Calculated properties

1. clean m-HfO2(001), surface Hf atom (bonded to 6 O; 0.9 Å below the adsorbate-free surface's top heavy atom) beside reacted Cl2 (split into Cl (on Hf) and Cl (on O)), surface coverage 0.95 nm⁻²: HSE06 ΔSCF on r²SCAN+rVV10 geometries (remark: its lab check passed, but had no case like this; the surface is metastable, as it has a lower form; its calibration, in a metal, may not carry over; other products may be lower; less sure for a transition metal in a compound) core-level Hf 4f7/2 binding energy (from the vacuum level of the adsorbate-free surface, calibrated to one measured line) 22.00 eV